DFT results

1. GeSi2O6 (#21), -1% isotropic strain within the (001) plane: PET-OMat-S+D3(BJ) (machine-learned potential) volume 15 Å³ per atom